First-principles data

Within r²SCAN, Cu2TeI4 [#87] is found to have an E_g (r2SCAN, no SOC) of 1.24 eV.
Pb2Rb2TeO6 [#12] was studied in r²SCAN, where its E_g (r2SCAN, no SOC) equals 1.92 eV.